First-principles data

K2SrPuO4 (space group P2/m) was studied in DFT-HSE06, where its calculated minimum direct energy gap equals 3.47 eV.
Within DFT-HSE06, Y3SeBr7 (space group #156) is found to have a calculated minimum direct energy gap of 4.02 eV and a calculated electronic band gap Eg with SOC included of 3.94 eV.
MgNiCoO4 (space group Imma) was studied in DFT-HSE06, where its calculated minimum direct energy gap equals 1.82 eV.
Within DFT-HSE06, Ba3AlAs3 (space group Cmce) is found to have a calculated minimum direct energy gap of 1.29 eV and a calculated electronic band gap Eg with SOC included of 1.22 eV.
Within DFT-HSE06, rhodium(V) fluoride (space group #15) is found to have a calculated minimum direct energy gap of 1.75 eV.
Within DFT-HSE06, AgAuS4 (space group #13) is found to have a calculated minimum direct energy gap of 1.57 eV, a calculated electronic band gap Eg with SOC included of 1.05 eV and a calculated minimum direct band gap with spin-orbit coupling of 1.59 eV.
Within DFT-HSE06, Rb3Sr(PO4)2 (space group #12) is found to have a calculated minimum direct energy gap of 1.17 eV.
Within DFT-HSE06, barium monofluorophosphate (space group #14) is found to have a calculated minimum direct energy gap of 7.32 eV and a calculated electronic band gap Eg with SOC included of 7.32 eV.
Within r2SCAN+rVV10, C11H14N4 (space group #2) is found to have a calculated minimum direct energy gap of 3.57 eV.
Within DFT-HSE06, Ca2ZnO2Br2 (space group #139) is found to have a calculated minimum direct energy gap of 4.46 eV and a calculated electronic band gap Eg with SOC included of 3.43 eV.
Within DFT-HSE06, K3GdNb2O8 (space group #164) is found to have a calculated minimum direct energy gap of 5.89 eV.
CsAgCu2S2 (space group #12) was studied in DFT-HSE06, where its calculated minimum direct energy gap equals 3.01 eV and its calculated electronic band gap Eg with SOC included equals 2.64 eV.